Simulation summary

bare TiN(100) surface, ordered monolayer of the phosphonic acid C6H6F9O3P (R-PO(OH)2 → RPO3H* + ½ H2, R = 1H,1H,2H,2H-perfluorohexyl), 3.74 molecules per nm², 2 per cell | BEEF-vdW on rev-vdW-DF2 geometries (remark: this kind of calculation missed its lab check; such changes were mostly too negative) | work function shift ΔΦ on coating 2.30 eV
Na-Al co-doped wurtzite ZnO with 25% Na and 25% Al on the cation sites, stress-free, one quasi-random Zn24Na12Al12O48 cell, single domain | HSE06 (remark: not checked against measurements) | e$_{33}$ 1.37 C/m2 | e$_{31}$ -0.17 C/m2 | e$_{15}$ -0.22 C/m2 | piezoelectric stress constant e$_{31}$,f of a clamped thin film -0.77 C/m2